{"compound": "α-cristobalite SiO2(101) with 4.9 F per nm²", "system": "etch step (*O)SiF3 + CHF3(g) → *OCHF2 + SiF4(g) (CHF3 breaking the last Si-O back bond; once the site has reacted with 2 HF), 1.63 nm² cell", "method": "transition-state theory on HSE06-D3(BJ)//r²SCAN+rVV10 with a ωB97M-V cluster correction", "remark": "r2SCAN+rVV10 missed its lab check on barriers", "log₁₀ of the barrier-crossing rate (s⁻¹ per free site) from the gas phase at 25 °C and 1 Torr": -42.2, "log₁₀ of the barrier-crossing rate (s⁻¹ per free site) from the gas phase at 250 °C and 1 Torr": -23.8, "log₁₀ of the barrier-crossing rate (s⁻¹ per free site) from the gas phase at 600 °C and 1 Torr": -13.7, "log10 of the rate constant in s⁻¹ for reaction from the adsorbed state at 25 °C": -33.7, "log10 of the rate constant in s⁻¹ for reaction from the adsorbed state at 250 °C": -14.5}
{"compound": "glassy SiO_x at x = 1.75 (Si40O70 structural model)", "system": "reaction Si-O + H2O → Si-OH + H-O of one molecule with one Si-O bond, TS structure for a 1.62 Å scissile bond chosen as representative, where the attacked silicon has 4 O ligands and the leaving oxygen binds 2 Si at 125° to the bond", "method": "r²SCAN+rVV10", "remark": "the glass is a bond-switching model; the highest of 2 saddles", "net charge on the attacked Si by Bader partitioning [e]": 3.27, "atoms-in-molecules (AIM) net charge of the leaving oxygen [e]": -1.54, "Bader charge of the oxygen from the molecule [e]": -1.38, "net Bader charge on the transferring H [e]": 0.65}
{"compound": "amorphous gallium-zinc oxide (5:1 Ga:Zn)", "system": "Ga atom (neighbours O at 1.81, 1.85, 1.91 and 1.98 Å; nearest metal Zn at 2.95 Å; 2.09 Å from the defect) at an O vacancy (charge +1; the missing O was bonded to 2 Ga and 1 Zn; nearest metals Ga at 1.8 Å, Ga at 2.1 Å, Zn at 2.4 Å, Ga at 2.8 Å and Ga at 3.2 Å)", "method": "LAK on r²SCAN geometries", "remark": "a learned potential made the glass; this form is never the stable one in HSE06", "s contribution to the local spin moment in the PAW sphere [electrons]": 0.007, "atomic p spin population (PAW sphere) [electrons]": 0.003, "on-site d spin population (PAW sphere) [electrons]": 0.003}
{"compound": "Si-terminated tetragonal WSi2(112) with an adlayer of C atoms", "system": "in-plane cell area 1.24 nm²", "method": "RPBE//rev-vdW-DF2", "remark": "not checked against measurements; the surface itself rearranges", "average formation energy per adsorbate at a coverage of 2.4 nm⁻², relative to gas-phase CH4 and H2 [eV]": 2.46, "average formation energy per adsorbate at a coverage of 8.0 nm⁻², relative to gas-phase CH4 and H2 [eV]": 2.51, "average formation energy per adsorbate at a coverage of 8.8 nm⁻², relative to gas-phase CH4 and H2 [eV]": 2.56, "average formation energy per adsorbate at a coverage of 9.6 nm⁻², relative to gas-phase CH4 and H2 [eV]": 2.78}